r²SCAN+rVV10 predicts that CF3COOH on clean Co(0001) (adsorbed as the whole molecule, 1.19 per square nanometre) has a shortest bond length between an O atom of the adsorbate and an Co atom of the surface of 1.99 angstrom, a shortest bond length between an C atom of the adsorbate and an Co atom of the surface of 1.92 angstrom, a largest change in C–O bond distance upon adsorption of 0.184 angstrom, a largest change in C-C bond length on adsorption of -0.023 angstrom and a largest change in C–F bond distance upon adsorption of 0.015 angstrom.